Computed values

We ran r²SCAN+SOC on the (110) surface of HfPd₂Ag (P4/mmm) (film thickness 7.2 Å) (remark: doubtful) and found that its near-Fermi-level density of states (DOS, window half-width ≈ 0.2 eV) is 0.424 states/eV per atom.
We ran DFT-r2SCAN on the (110) surface of B2 CaPd (film thickness 9.8 Å) and found that its near-Fermi-level density of states (DOS, window half-width ≈ 0.2 eV) is 0.392 states/eV per atom.
When the (110) surface of Mg₂Cr₂O₇ (C2/m) (film thickness 9.9 Å) is calculated with DFT-HSE06, the net magnetic moment μ is 0.18 μB/atom.
When LaScCo2GeSi (Imm2) is calculated with r²SCAN+rVV10 (remark: doubtful: the cell and its end members may not have kept one structure), the energy of mixing ΔE_mix (reference states: La₂Co₂GeSi and Sc₂Co₂GeSi, both in space group P4mm) is 57.81 meV per atom.
We ran HISS on the (100) surface of ZrGaSe (P4/nmm) (7.3 Å film) and found that its electron work function is 4.41 eV.
We ran WC on the (110) surface of NbNi (P4/mmm) (film thickness 13.4 Å) and found that its near-Fermi-level density of states (DOS, window half-width ≈ 0.2 eV) is 1.018 states/eV per atom.
When As incorporated on the O sublattice (site 1 of 6) in Zn₂BiVO₆ (P1̄) (sublattice concentration 1/24) is calculated with DFT-r2SCAN, the total magnetic moment per cell is 1 μB and the highest spin moment of any atom is 0.341 μB.
When the (010) surface of Ag2MnCr2S6 (C2/m) (10.2 Å film) is calculated with HLE16, the conduction band minimum below the vacuum level is 6.44 eV.
When the (112̄0) surface of NbRuGe (P6̄m2) (film thickness 10.6 Å) is calculated with DFT-r2SCAN, the near-Fermi-level density of states (DOS, window half-width ≈ 0.2 eV) is 0.736 states/eV per atom.
We ran DFT-PBEsol on KNa₂P (Fm3̄m) (remark: doubtful) and found that its average ε∞ is 7.051 and its static refractive index n(0) averaged over directions is 2.655.
We ran BEEF-vdW on K4In4AsP3 (P1) (remark: doubtful: it includes the strain energy of another functional's geometry) and found that its formation enthalpy is -0.38 eV/atom.
We ran r²SCAN+rVV10 on In incorporated on the Mo sublattice in tetragonal BaMoO₄ (sublattice concentration 1/4) and found that its total magnetic moment per cell is 3 μB and its highest spin moment of any atom is 0.841 μB.
We ran DFT (LDA) on CsHgBrCl₂ (P2₁/m) and found that its calculated band gap is 2.46 eV.
When a neutral Mg vacancy (site 1 of 3) in Mg5Ag6Al (C2/m) (24-atom cell, from the pure elements) is calculated with DFT-HSE06 (remark: doubtful: it includes the strain energy of another functional's geometry), the ΔEf is 1.26 eV.
When Sc incorporated on the Yb sublattice in YbHg (Pm3̄m) (sublattice concentration 1/16) is calculated with SevenNet-0 (machine-learned potential), the substitution energy E_sub is 0.64 eV.
When SrAg₂GeSi (I4mm) is calculated with DFT-PBEsol, the C33 is 137.4 GPa, the C44 is 49.65 GPa, the νH is 0.270, the longitudinal wave speed cL in a polycrystal is 4.510 km/s, the polycrystalline shear wave velocity is 2.533 km/s and the Debye temperature from elastic constants is 308.4 K.
We ran DFT-PBEsol on BaHCl (P4/nmm) and found that its incompressibility is 37 GPa.
When Co₃C₂Se₂O₁₀ (C2/m) is calculated with DFT-r2SCAN, the calculated widest band gap in the vicinity of the Fermi level is 1.349 eV and the calculated ε(lowest unoccupied) − ε(highest occupied) is 1.349 eV.
We ran DFT-r2SCAN on a neutral H interstitial in Ga6AlBAs8 (Pm) (32-atom cell) (remark: doubtful) and found that its total magnetic moment per cell is 0.333 μB and its highest spin moment of any atom is 0.083 μB.
When the (100) surface of TaRhNiCu (I4̄m2) (film thickness 5.7 Å) is calculated with HSE12s, the calculated band gap is 0.00 eV.
We ran DFT-r2SCAN on FeAlO₄ (I4₁md) (remark: not the ground state) and found that its net magnetic moment μ is 0.50 μB/atom.
We ran DFT-PBEsol on PbIn₂O₄ (C2/m) and found that its volume is 16.0 Å3/atom.
When the (100) surface of PdAu (Pmma) (11.7 Å film) is calculated with DFT-r2SCAN, the electron work function is 5.29 eV.
When a 2D sheet of HgPH₃ (P2₁/m) (3-layer slab) is calculated with HISS+SOC, the conduction band minimum below the vacuum level is 2.80 eV.
We ran vdW-DF-cx on Hf₂MoPd (P4/mmm) (remark: doubtful: it includes the strain energy of another functional's geometry) and found that its formation enthalpy is -0.46 eV/atom.
We ran DFT-r2SCAN on a slab cut parallel to the (100) plane of CaAuGa (~8 Å thick, indexed on the ordered crystal's axes, outermost Ca replaced by Y) and found that its electron work function is 3.20 eV.
We ran vdW-DF2 on Pb incorporated on the Ga sublattice in InGaAsSb (Pmn2₁) (sublattice concentration 1/8) and found that its calculated ε(lowest unoccupied) − ε(highest occupied) is 0.000 eV.
When a neutral native S interstitial in PVS₄ (P1̄) (36 atoms/cell) is calculated with rVV10 (remark: doubtful), the near-Fermi-level density of states (DOS, window half-width ≈ 0.4 eV) is 0.321 states/eV per atom, the total magnetic moment per cell is 0.020 μB and the highest spin moment of any atom is 1.110 μB.
We ran DFT-r2SCAN on neutral antisite As on the P sublattice (site 3 of 4) in InGa₅P₄As₂ (Cm) (36-atom cell, μi = μi(pure element)) and found that its ΔEf is 0.11 eV.
We ran DFT-PBEsol on the (110) surface of ZnAl₃ (P4/mmm) (film thickness 10.0 Å) and found that its electron work function is 4.39 eV.
When Zn incorporated on the Cu sublattice in Ag₂CuTaTe₄ (P4̄2m) (sublattice concentration 1/4) is calculated with DFT-r2SCAN, the substitution energy E_sub is 0.73 eV.
When the (010) surface of Ag2SiSeTe2 (Cmc21) (11.1 Å film) is calculated with DFT (LDA), the calculated Eg (direct) is 0.780 eV.